Calculated properties

When ScInSe2 in R-3m, rhombohedral is calculated with derived from perturbation theory for the dielectric response (r2SCAN), the largest principal refractive index is 3.50 and the mean Born charge of In is 2.71 e.